CaCN2 [P63/mmc] / DFT-PBEsol / B0: 75 GPa
VTiO4 [Pmn21], in the unit cell of VWO4 / DFT-r2SCAN / B0: 90 GPa
Al4Ni3Rh [P4/mmm] / SevenNet-0 (machine-learned potential) / B0: 162 GPa
WZrCaO6 [P312] / BEEF-vdW / B0: 97 GPa
Ni15Pt [P-6m2] / SevenNet-l3i5 (machine-learned potential) / B0: 218 GPa
TaLaN2O [P4mm] / SevenNet-l3i5+D3(BJ) (machine-learned potential) / B0: 169 GPa
SnScBaF [P4/nmm] / vdW-DF3-opt2 / B0: 40 GPa
TlSbF6 [R-3] / DFT-PBEsol / B0: 16 GPa